Simulation summary

Task: estimate the optB88-vdW result for V_Zn^× in Zn3Mg4O7 [R3] (supercell size: 28 atoms).
Answer: net spin moment of the cell 1.993 μB and largest spin moment on one atom 0.248 μB

Task: estimate the r2SCAN meta-GGA result for Ni_Pt (next to 8 Co, 2 Nb and 2 Ti) in Pt3Co6NbTi2 [Pm] (1 out of 6).
Answer: lattice constant a 5.246 Å, lattice constant b 3.700 Å, lattice constant c 8.344 Å, mean distance from the doped site to its 12 nearest neighbours 2.578 Å and change in volume per atom 0.747 %

Task: estimate the HSE06 hybrid DFT result for the (001) surface of Fe3Si4 [C2/m] (13.3 Å film) (remark: doubtful).
Answer: work function 4.3 eV

Task: estimate the DFT (PBEsol) result for Mo_Cu^× (next to 9 Al and 3 W) in Al8Cu2MoW [P312] (supercell size: 36 atoms).
Answer: density of states within about 0.4 eV of the Fermi level 0.477 states/eV per atom

Q: What does DFT (PBEsol) give for Hg_Zn in Ga2ZnMn [P4/mmm] (1 out of 8)?
A: The density of states within about 0.4 eV of the Fermi level is 0.345 states/eV per atom, the net spin moment of the cell is 0.000 μB and the largest spin moment on one atom is 3.055 μB.

Q: What does rev-vdW-DF2 give for V_Te^× (site 3 of 3) in Hf5Se7Te3 [P3m1] (45-atom simulation cell, with respect to the elemental phases) (remark: doubtful: it includes the strain energy of another functional's geometry)?
A: The defect formation energy is 3.0 eV.

Q: What does r2SCAN meta-GGA give for MnB (100) [Cmcm] (thickness t = 5.8 Å)?
A: The work function is 4.1 eV.

Task: estimate the r2SCAN meta-GGA result for In4HgAs4Se (11-20) [R3m] (thickness t = 6.5 Å).
Answer: electron affinity 4.3 eV